Calculated properties

According to optB88-vdW, Hf2NbMo3N6 (P-62m) (remark: doubtful: it includes the strain energy of another functional's geometry) has a formation energy referenced to the P-6m2 phases of NbMoN2 and HfMoN2 of -23.39 meV per atom.

According to revPBE, HfNb2Mo3N6 (P-62m, hexagonal) (remark: doubtful: it includes the strain energy of another functional's geometry) has a formation energy referenced to the P-6m2 phases of NbMoN2 and HfMoN2 of -10.51 meV per atom.